{"compound": "Cu(NO3)2", "space_group": "Pmc21", "method": "r2SCAN+U+rVV10", "density [g/cm³]": 2.59}
{"compound": "NiHf₃S₆", "space_group": "No. 146", "method": "r2SCAN", "density [g/cm³]": 6.54, "energy above competing phases [meV/atom]": 3, "cohesive energy [eV/atom]": 5.77}
{"compound": "PtTcP₈F₂₄", "space_group": "No. 215", "method": "r2SCAN", "density [g/cm³]": 2.86, "energy above competing phases [meV/atom]": 78, "cohesive energy [eV/atom]": 4.14}
{"compound": "KNb₈O₁₄", "space_group": "No. 55", "method": "r2SCAN", "density [g/cm³]": 5.88, "energy above competing phases [meV/atom]": -13, "cohesive energy [eV/atom]": 6.67, "states at Fermi level [per eV per atom]": 0.14}
{"compound": "Ti₂Os₃Si", "space_group": "No. 63", "method": "r2SCAN", "density [g/cm³]": 13.83, "cohesive energy [eV/atom]": 7.14}
{"compound": "Ag₁₁V₄O₁₆", "space_group": "No. 2", "method": "r2SCAN", "density [g/cm³]": 6.00, "energy above competing phases [meV/atom]": 11, "cohesive energy [eV/atom]": 4.37, "states at Fermi level [per eV per atom]": 0.24}
{"compound": "Y11W12SiO48", "space_group": "P1", "method": "r2SCAN+U", "density [g/cm³]": 7.11, "energy above competing phases [meV/atom]": 89}
{"compound": "HfTa₂C₂", "space_group": "No. 166", "method": "PBEsol", "density [g/cm³]": 14.38, "energy above competing phases [meV/atom]": -8, "states at Fermi level [per eV per atom]": 0.19}
{"compound": "V₃Mo₂Re₄N₈", "space_group": "No. 31", "method": "r2SCAN", "density [g/cm³]": 11.49, "energy above competing phases [meV/atom]": 32, "cohesive energy [eV/atom]": 6.16, "states at Fermi level [per eV per atom]": 0.23}
{"compound": "Hf₃Si₂", "space_group": "No. 127", "method": "r2SCAN", "density [g/cm³]": 10.96, "energy above competing phases [meV/atom]": -21, "cohesive energy [eV/atom]": 6.53, "states at Fermi level [per eV per atom]": 0.64, "observed": "density = 10.92 g/cm³ (U3Si2 type)"}
{"compound": "Ac₆Si₂O₃N₆", "space_group": "No. 2", "method": "r2SCAN+rVV10", "density [g/cm³]": 8.96, "energy above competing phases [meV/atom]": 64, "cohesive energy [eV/atom]": 6.17}
{"compound": "Hf₄In₃C₂", "space_group": "No. 187", "method": "r2SCAN", "density [g/cm³]": 10.73, "energy above competing phases [meV/atom]": 19, "cohesive energy [eV/atom]": 6.03, "states at Fermi level [per eV per atom]": 0.30}
{"compound": "Nb6AlPb", "space_group": "Pmma", "method": "r2SCAN", "density [g/cm³]": 8.45, "cohesive energy [eV/atom]": 5.61, "states at Fermi level [per eV per atom]": 1.00}
{"compound": "Ba3PaTa5O18", "space_group": "P321", "method": "r2SCAN", "density [g/cm³]": 6.99, "energy above competing phases [meV/atom]": 34, "cohesive energy [eV/atom]": 7.16}
{"compound": "KBa3BiZn2Ge3O14", "space_group": "P21", "method": "r2SCAN", "density [g/cm³]": 5.09, "energy above competing phases [meV/atom]": 56, "cohesive energy [eV/atom]": 4.72}
{"compound": "ScAsO₃", "space_group": "No. 148", "method": "r2SCAN+rVV10", "density [g/cm³]": 3.87, "energy above competing phases [meV/atom]": 59, "cohesive energy [eV/atom]": 5.72}
{"compound": "PbBiAl₂O₅F", "space_group": "No. 84", "method": "r2SCAN", "density [g/cm³]": 7.30, "cohesive energy [eV/atom]": 5.22}
{"compound": "As2S11", "space_group": "P1", "method": "r2SCAN+D4", "density [g/cm³]": 2.46, "energy above competing phases [meV/atom]": 14}
{"compound": "LuYSeS", "space_group": "No. 160", "method": "PBEsol", "density [g/cm³]": 7.42, "energy above competing phases [meV/atom]": -15, "states at Fermi level [per eV per atom]": 0.17}
{"compound": "Mg₅Si₃", "space_group": "No. 176", "method": "PBEsol", "density [g/cm³]": 2.23, "energy above competing phases [meV/atom]": 37, "states at Fermi level [per eV per atom]": 0.18}
{"compound": "Mg₆V₂O₉", "space_group": "No. 148", "method": "r2SCAN", "density [g/cm³]": 3.94, "energy above competing phases [meV/atom]": 47, "cohesive energy [eV/atom]": 5.50}
{"compound": "NaSc₃B₄Sb₂", "space_group": "No. 164", "method": "r2SCAN", "density [g/cm³]": 4.83, "energy above competing phases [meV/atom]": 144, "cohesive energy [eV/atom]": 5.01, "states at Fermi level [per eV per atom]": 0.35}
{"compound": "Sc₄Nb₂C₅", "space_group": "No. 164", "method": "r2SCAN", "density [g/cm³]": 4.85, "energy above competing phases [meV/atom]": 72, "cohesive energy [eV/atom]": 6.75, "states at Fermi level [per eV per atom]": 0.26}
{"compound": "Zr₄CoGa", "space_group": "No. 124", "method": "r2SCAN", "density [g/cm³]": 7.02, "energy above competing phases [meV/atom]": 51, "cohesive energy [eV/atom]": 5.37, "states at Fermi level [per eV per atom]": 1.02}
{"compound": "Al₁₆GeAs₁₅", "space_group": "No. 217", "method": "r2SCAN", "density [g/cm³]": 3.68, "energy above competing phases [meV/atom]": 32, "cohesive energy [eV/atom]": 3.82, "states at Fermi level [per eV per atom]": 0.21}
{"compound": "GeC₁₁F₂₄", "space_group": "No. 1", "method": "rev-vdW-DF2", "density [g/cm³]": 2.19, "energy above competing phases [meV/atom]": 433}
{"compound": "RbYHf₂O₆", "space_group": "No. 162", "method": "r2SCAN+rVV10", "density [g/cm³]": 5.50, "energy above competing phases [meV/atom]": 170, "cohesive energy [eV/atom]": 6.97}
{"compound": "CuCoVO₆", "space_group": "No. 4", "method": "r2SCAN", "density [g/cm³]": 5.35, "energy above competing phases [meV/atom]": 119, "cohesive energy [eV/atom]": 4.78}
{"compound": "BaV(BO₃)₂", "space_group": "No. 148", "method": "r2SCAN+U", "density [g/cm³]": 4.30, "energy above competing phases [meV/atom]": 41}
{"compound": "PtSn₃O₈", "space_group": "No. 31", "method": "r2SCAN+rVV10", "density [g/cm³]": 8.07, "energy above competing phases [meV/atom]": 9, "cohesive energy [eV/atom]": 4.90}
{"compound": "InGaO₃", "space_group": "No. 33", "method": "r2SCAN", "density [g/cm³]": 6.49, "energy above competing phases [meV/atom]": 38, "cohesive energy [eV/atom]": 4.68}
{"compound": "Ti2Bi2N", "space_group": "P-3m1", "method": "r2SCAN", "density [g/cm³]": 8.78, "energy above competing phases [meV/atom]": 57, "cohesive energy [eV/atom]": 4.58, "states at Fermi level [per eV per atom]": 0.48}